Relaxed structures from a DFT study of atomic Cl adsorbed on Si-terminated tetragonal WSi2(112) precovered with 12.9 O per nm²

They can include metastable forms and reference structures, such as a clean host or a free molecule. Learned potentials proposed many of the starting structures, and made any amorphous part.

A slab (ClO16Si60W24), relaxed in rev-vdW-DF2 with the first 48 atoms held:
101
Lattice="12.8777 0 0 -3.2607 9.6582 0 0 0 25" pbc="T T F"
Si 3.079 3.092 6
Si 9.518 3.092 6
Si -0.154 6.311 6
Si 6.285 6.311 6
Si 3.051 9.531 6
Si 9.49 9.531 6
Si 5.51 2.3 6.67
Si 11.949 2.3 6.67
Si 2.276 5.519 6.67
Si 8.715 5.519 6.67
Si -0.957 8.739 6.67
Si 5.482 8.739 6.67
W 1.479 1.485 7.322
W 7.918 1.485 7.322
W 4.685 4.705 7.322
W 11.124 4.705 7.322
W 1.451 7.924 7.322
W 7.89 7.924 7.322
Si 3.887 0.671 7.973
Si 10.326 0.671 7.973
Si 0.654 3.89 7.973
Si 7.093 3.89 7.973
Si 3.86 7.109 7.973
Si 10.299 7.109 7.973
Si 3.085 3.098 8.643
Si 9.524 3.098 8.643
Si -0.148 6.317 8.643
Si 6.29 6.317 8.643
Si 3.057 9.537 8.643
Si 9.496 9.537 8.643
W 5.493 2.283 9.294
W 11.932 2.283 9.294
W 2.26 5.503 9.294
W 8.699 5.503 9.294
W -0.973 8.722 9.294
W 5.465 8.722 9.294
Si 1.462 1.468 9.946
Si 7.901 1.468 9.946
Si 4.668 4.688 9.946
Si 11.107 4.688 9.946
Si 1.435 7.907 9.946
Si 7.874 7.907 9.946
Si 3.893 0.676 10.616
Si 10.332 0.676 10.616
Si 0.66 3.896 10.616
Si 7.099 3.896 10.616
Si 3.866 7.115 10.616
Si 10.304 7.115 10.616
W 3.078 3.102 11.237
W 9.53 3.08 11.194
W -0.153 6.314 11.194
W 6.277 6.327 11.223
W 3.064 9.528 11.191
W 9.494 9.539 11.22
Si 5.508 2.338 12.005
Si 8.705 5.567 12.012
Si -0.964 8.783 12.02
Si 11.869 2.237 12.068
Si 2.162 5.464 12.054
Si 5.378 8.673 12.073
Si 8.029 1.511 12.548
Si 4.831 4.723 12.548
Si 11.224 4.719 12.538
Si 1.592 1.523 12.6
Si 1.575 7.959 12.558
Si 8.013 7.966 12.578
W 3.996 0.678 13.13
W 7.212 3.895 13.126
W 10.413 7.101 13.124
W 10.295 0.585 13.268
W 0.572 3.792 13.259
W 3.795 7.035 13.265
O 5.866 0.726 14.508
O 9.089 3.872 14.481
O -0.539 7.08 14.545
Si 11.96 2.203 14.71
Si 6.937 5.73 14.743
Si 5.563 8.657 14.689
Si -2.775 8.938 14.701
Si 3.657 2.468 14.762
O 12.195 0.482 14.867
Si 6.471 2.305 14.939
Si 9.68 5.457 14.92
O 5.913 7.01 14.95
Si 0.021 8.674 14.927
Si 9.339 2.254 15.027
Si -0.352 5.434 15.049
O 3.202 6.132 14.954
Si 2.868 8.768 14.966
O 2.453 3.605 15.056
O -1.442 9.238 15.649
O 5.004 2.814 15.671
O 8.264 5.979 15.703
O 11.042 5.251 15.846
O 1.439 8.457 15.827
O 4.318 8.899 15.805
O 7.863 2.067 15.855
O 10.771 2.451 15.894
Si 2.418 5.09 15.896
O 0.858 5.45 16.201
Cl 3.373 4.878 17.672

A slab (ClO16Si60W24), relaxed in rev-vdW-DF2 with the first 48 atoms held:
101
Lattice="12.8777 0 0 -3.2607 9.6582 0 0 0 25" pbc="T T F"
Si 3.079 3.092 6
Si 9.518 3.092 6
Si -0.154 6.311 6
Si 6.285 6.311 6
Si 3.051 9.531 6
Si 9.49 9.531 6
Si 5.51 2.3 6.67
Si 11.949 2.3 6.67
Si 2.276 5.519 6.67
Si 8.715 5.519 6.67
Si -0.957 8.739 6.67
Si 5.482 8.739 6.67
W 1.479 1.485 7.322
W 7.918 1.485 7.322
W 4.685 4.705 7.322
W 11.124 4.705 7.322
W 1.451 7.924 7.322
W 7.89 7.924 7.322
Si 3.887 0.671 7.973
Si 10.326 0.671 7.973
Si 0.654 3.89 7.973
Si 7.093 3.89 7.973
Si 3.86 7.109 7.973
Si 10.299 7.109 7.973
Si 3.085 3.098 8.643
Si 9.524 3.098 8.643
Si -0.148 6.317 8.643
Si 6.29 6.317 8.643
Si 3.057 9.537 8.643
Si 9.496 9.537 8.643
W 5.493 2.283 9.294
W 11.932 2.283 9.294
W 2.26 5.503 9.294
W 8.699 5.503 9.294
W -0.973 8.722 9.294
W 5.465 8.722 9.294
Si 1.462 1.468 9.946
Si 7.901 1.468 9.946
Si 4.668 4.688 9.946
Si 11.107 4.688 9.946
Si 1.435 7.907 9.946
Si 7.874 7.907 9.946
Si 3.893 0.676 10.616
Si 10.332 0.676 10.616
Si 0.66 3.896 10.616
Si 7.099 3.896 10.616
Si 3.866 7.115 10.616
Si 10.304 7.115 10.616
W 3.074 3.087 11.234
W 9.519 3.079 11.198
W -0.141 6.307 11.217
W 6.268 6.323 11.219
W 3.062 9.523 11.22
W 9.486 9.537 11.227
Si 5.499 2.328 11.985
Si 11.87 2.252 12.049
Si 8.691 5.555 12.007
Si 5.4 8.668 11.997
Si -0.984 8.77 12.021
Si 2.208 5.407 12.078
Si 8.006 1.523 12.546
Si 4.755 4.733 12.53
Si 11.215 4.722 12.539
Si 1.561 1.52 12.591
Si 1.599 7.939 12.561
Si 7.996 7.956 12.555
W 3.957 0.675 13.145
W 7.176 3.917 13.143
W 10.379 7.094 13.13
W 10.289 0.605 13.245
W 0.562 3.796 13.275
W 3.857 7.007 13.302
O 9.053 3.852 14.483
Si 5.647 8.599 14.491
O 5.751 0.833 14.569
O -0.626 7.1 14.554
Si 11.902 2.225 14.706
Si 3.589 2.509 14.725
Si -2.91 8.936 14.657
O 12.073 0.484 14.83
Si 6.988 5.737 14.788
Si 2.433 8.859 14.763
Si 9.684 5.427 14.929
Si -0.173 8.717 14.929
Si 9.294 2.236 15.021
Si 6.417 2.391 14.96
O 2.367 3.623 15.035
Si -0.369 5.45 15.044
O 3.205 6.128 14.967
O 6.036 7.054 15.051
O 4.042 8.554 15.098
O 4.922 2.902 15.644
O -1.612 9.263 15.653
O 7.809 2.018 15.848
O 8.302 5.926 15.772
O 10.713 2.444 15.903
Si 2.384 5.101 15.892
O 11.042 5.226 15.854
O 1.247 8.495 15.867
O 0.838 5.512 16.197
Cl 3.312 4.844 17.677

A slab (O16Si60W24), relaxed in rev-vdW-DF2 with the first 48 atoms held:
100
Lattice="12.8777 0 0 -3.2607 9.6582 0 0 0 25" pbc="T T F"
Si 3.079 3.092 6
Si 9.518 3.092 6
Si -0.154 6.311 6
Si 6.285 6.311 6
Si 3.051 9.531 6
Si 9.49 9.531 6
Si 5.51 2.3 6.67
Si 11.949 2.3 6.67
Si 2.276 5.519 6.67
Si 8.715 5.519 6.67
Si -0.957 8.739 6.67
Si 5.482 8.739 6.67
W 1.479 1.485 7.322
W 7.918 1.485 7.322
W 4.685 4.705 7.322
W 11.124 4.705 7.322
W 1.451 7.924 7.322
W 7.89 7.924 7.322
Si 3.887 0.671 7.973
Si 10.326 0.671 7.973
Si 0.654 3.89 7.973
Si 7.093 3.89 7.973
Si 3.86 7.109 7.973
Si 10.299 7.109 7.973
Si 3.085 3.098 8.643
Si 9.524 3.098 8.643
Si -0.148 6.317 8.643
Si 6.29 6.317 8.643
Si 3.057 9.537 8.643
Si 9.496 9.537 8.643
W 5.493 2.283 9.294
W 11.932 2.283 9.294
W 2.26 5.503 9.294
W 8.699 5.503 9.294
W -0.973 8.722 9.294
W 5.465 8.722 9.294
Si 1.462 1.468 9.946
Si 7.901 1.468 9.946
Si 4.668 4.688 9.946
Si 11.107 4.688 9.946
Si 1.435 7.907 9.946
Si 7.874 7.907 9.946
Si 3.893 0.676 10.616
Si 10.332 0.676 10.616
Si 0.66 3.896 10.616
Si 7.099 3.896 10.616
Si 3.866 7.115 10.616
Si 10.304 7.115 10.616
W 3.072 3.099 11.233
W 9.526 3.082 11.199
W -0.146 6.296 11.211
W 6.281 6.325 11.217
W 3.061 9.526 11.191
W 9.487 9.537 11.222
Si 11.844 2.232 12.041
Si 5.49 2.336 12.005
Si 8.696 5.56 12.005
Si 5.395 8.693 12.035
Si -0.964 8.762 12.016
Si 2.194 5.459 12.091
Si 8.012 1.513 12.544
Si 4.806 4.73 12.542
Si 1.569 1.519 12.568
Si 11.213 4.725 12.556
Si 1.584 7.949 12.554
Si 7.996 7.969 12.576
W 3.982 0.667 13.132
W 7.182 3.89 13.118
W 10.391 7.103 13.129
W 3.865 7.063 13.242
W 10.278 0.599 13.274
W 0.6 3.808 13.307
O 5.85 0.705 14.513
O 9.029 3.898 14.497
O -0.612 7.067 14.561
Si 11.915 2.217 14.676
Si 6.822 5.742 14.665
Si 5.49 8.701 14.684
Si -2.789 8.959 14.687
Si 3.653 2.427 14.784
O 5.735 6.996 14.806
O 12.186 0.507 14.867
Si 6.448 2.291 14.938
Si 9.568 5.499 14.912
Si 0 8.666 14.917
Si 9.312 2.279 15.025
O 3.192 6.113 14.991
Si 2.872 8.744 14.984
O 2.399 3.494 15.096
Si 1.94 5.124 15.055
Si -0.504 5.45 15.13
O 8.128 6.042 15.643
O -1.458 9.242 15.643
O 4.988 2.797 15.695
O 1.418 8.427 15.805
O 7.843 2.071 15.855
O 10.753 2.489 15.879
O 10.901 5.282 15.902
O 4.295 8.924 15.864
O 0.793 5.475 16.204
